| Formula | Space group | Theory | Result |
|---|---|---|---|
| YMgAu4Al2 | R-3m | r²SCAN | maximum ρλ over the transport axes 15.5 ×10⁻¹⁶ Ω m² |
| NpSc₆O₁₂ | #148 | r2SCAN+U | m(Np) 1.04 μ_B |
| NbHf₂B₂ | #127 | r²SCAN | average Hf Bader charge 1.40 e; average Nb Bader charge 0.20 e; average B Bader charge -1.50 e |
| CuIrRhBa | #160 | r²SCAN | principal EFG component Vzz at the Cu site 5.21 ×10²¹ V/m²; copper electric field gradient (EFG) asymmetry parameter 0.00; magnitude of the Cu quadrupole coupling constant 27.7 MHz; highest Cu NQR frequency 13.9 MHz |
| Ra6Te5S | C2/m | r2SCAN+rVV10 | volume 45 A^3/atom |
| Mn₄MoNb₅ | #123 | r²SCAN | Nb 4d projected DOS at the Fermi level (states/eV per Nb atom) 0.23; Mo 4d projected DOS at the Fermi level (states/eV per Mo atom) 0.84; Mn 3d projected DOS at the Fermi level (states/eV per Mn atom) 0.44 |
| Pd₂BiO₄ | #2 | r²SCAN | Bi 6s projected DOS at the Fermi level (states/eV per Bi atom) 0.010; Bi 6p projected DOS at the Fermi level (states/eV per Bi atom) 0.073; Pd 4d projected DOS at the Fermi level (states/eV per Pd atom) 0.53; O 2p projected DOS at the Fermi level (states/eV per O atom) 0.13 |
| Y₄TeS₂ | #166 | HSE06 | calculated band gap 0.0 eV |